compound	system	theory	remark	shortest C–Sc bond length between adsorbate and surface [Å]	length of the longest Sc-C bond within the adsorbed species [Å]	longest C-C bond length in the adsorbate [Å]
ScCp3 adsorbed on Al/Sc-terminated Al3Sc(111) precovered with 3.4 C2H5 per nm²	2.03 nm² surface supercell	rev-vdW-DF2	the layer rearranges into a higher form than its reference, and a lower one may exist	2.53	2.52	1.45